Al6P5As in C222, #21 by BEEF-vdW => ΔHf -0.62 eV atom⁻¹
In2Ga3As5 in I-4m2, #119 by optB88-vdW (remark: doubtful: it includes the strain energy of another functional's geometry) => ΔHf -0.26 eV atom⁻¹